DFT results

Ta5N6 (P63/mcm), Au on N's site by r²SCAN (remark: not checked against measurements; the ideal crystal is unstable in this method) → Au impurity formation energy, referenced to bulk Au and N2 5.38 eV
interstitially incorporated Ge in H-containing amorphous SiBCN (8% H), +2 charge state, Fermi level at the middle of the gap, averaged over supercells using the most stable site in each by r²SCAN (remark: not checked against measurements; the glass is a bond-switching model; the guest binds to a flaw of the glass in some cells; the glass settled further in some cells) → heat of solution relative to bulk Ge 1.00 eV, E_sol vs. isolated Ge atom -2.88 eV
Ta2C (P-3m1), Na_Ta, rich limits from the elemental reference phases or the onset of spontaneous vacancy formation, neglecting secondary compound phases by r²SCAN (remark: not checked against measurements) → solution energy of Na under Ta-rich conditions, relative to bulk Na 4.54 eV, solution energy of Na under C-rich conditions, relative to bulk Na 3.44 eV
glassy As2Se3, one NO molecule, lowest-energy solute site in one amorphous cell, centred 2.8 Å from the nearest atom of the solute-free host, minimum solute–host separation r(N–Se) = 2.75 Å by r2SCAN on r2SCAN+rVV10 geometries (remark: not checked against measurements; a learned potential made the glass; the search can miss sites where the gas takes an electron or reacts) → solution energy (relative to the free gas, negative if bound) -0.10 eV
Ti2AlN (P63/mmc), Os_Ti by PBEsol on r2SCAN geometries (remark: not checked against measurements) → solution energy of Os relative to bulk Os and bulk Ti 2.78 eV
Mo2C (Pbcn), vanadium replacing Mo by PBEsol on r2SCAN geometries (remark: not checked against measurements) → solution energy of V relative to bulk V and bulk Mo -0.64 eV
Mo3Si (Pm-3n), W_Si by RPBE on r2SCAN geometries (remark: not checked against measurements) → solution energy of W relative to bulk W and bulk Si 2.14 eV
Al3Sc (Pm-3m), Zr_Sc by PBEsol on r2SCAN geometries (remark: not checked against measurements) → solution energy of Zr relative to bulk Zr and bulk Sc -0.11 eV
Ag (Fm-3m), Si_Ag by PBEsol on r2SCAN geometries (remark: not checked against measurements) → heat of solution of Si from bulk silicon 0.11 eV
MoN (Pnma), interstitial B, most stable site, B taken from B2H6 with release of H2 by RPBE on rescaled r2SCAN geometries (remark: not checked against measurements; the defect's cell may have distorted, which slightly raises its energy) → heat of solution without zero-point correction 3.27 eV, zero-point-corrected dissolution energy (zero-point term from r²SCAN) 2.97 eV
an extra Rh atom in amorphous Zr2Al2O7, charge 0, mean over cells' lowest sites by PBEsol on r2SCAN geometries (remark: not checked against measurements; a learned potential made the glass) → heat of solution relative to bulk Rh 3.13 eV, E_sol vs. isolated Rh atom -3.54 eV
Ti2N (P42/mnm), Ir_N by PBEsol on r2SCAN geometries (remark: not checked against measurements) → Ir impurity formation energy, referenced to bulk Ir and N2 7.20 eV